Computed values

Q: What does r2SCAN give for Y₃SbO₇ (Cmcm)?
A: The electronic permittivity is 3.92, the lowest optical vibration at Γ is 50 cm⁻¹, the highest vibration at Γ, with the longitudinal shift is 798 cm⁻¹ and the mean frequency of the polar vibrations is 80 cm⁻¹.